First-principles data

Within detailed balance with unit sticking on r2SCAN+rVV10//rev-vdW-DF2, Co(CH2CHCH2)(CO)3 adsorbed on Si-terminated CoSi2(111) (remark: the same calculation in rev-vdW-DF2 missed its lab check on binding energies; an adsorbed state has a lower form, perhaps behind a barrier) is found to have a log10 of the desorption rate constant in s⁻¹ (200 °C) of 11.3, a log10 of the desorption rate constant in s⁻¹ (300 °C) of 12.2 and a log10 of the desorption rate constant in s⁻¹ (400 °C) of 12.9.
MoOBr adsorbed on the (110) facet of Mo<sub>3</sub>Si with Si as the terminating layer was studied in detailed balance with unit sticking on optB88-vdW//rev-vdW-DF2 (remark: the same calculation in rev-vdW-DF2 missed its lab check on binding energies), where its log10 of the desorption rate constant in s⁻¹ (200 °C) equals -35.5, its log10 of the desorption rate constant in s⁻¹ (300 °C) equals -26.1 and its log10 of the desorption rate constant in s⁻¹ (400 °C) equals -19.5.
Within detailed balance with unit sticking on r2SCAN+rVV10//rev-vdW-DF2, H2O adsorbed on Mo(111) (remark: the same calculation in rev-vdW-DF2 missed its lab check on binding energies) is found to have a log10 of the desorption rate constant in s⁻¹ (200 °C) of 6.1, a log10 of the desorption rate constant in s⁻¹ (300 °C) of 7.6 and a log10 of the desorption rate constant in s⁻¹ (400 °C) of 8.6.
Within detailed balance with unit sticking on rev-vdW-DF2, Rh(111) with adsorbed cyclo-C(CH<sub>2</sub>CH<sub>3</sub>)CH<sub>2</sub>CH<sub>2</sub>CH<sub>2</sub>CH (remark: this method missed its lab check on binding energies) is found to have a log10 of the desorption rate constant in s⁻¹ (200 °C) of 2.6, a log10 of the desorption rate constant in s⁻¹ (300 °C) of 5.3 and a log10 of the desorption rate constant in s⁻¹ (400 °C) of 7.1.